First-principles data

Within PET-OMAD-S (machine-learned potential), Pb2STe (R-3m) (R3m order with 50% unlike pairs) is found to have an energy relative to the R-3m order with 25% unlike pairs of -1.367 meV/atom.
Within DFT-r2SCAN, SnGeSeTe (R-3m) (R-3m order with 38% unlike pairs) is found to have an energy relative to the R-3m order with 25% unlike pairs of 0.019 meV/atom.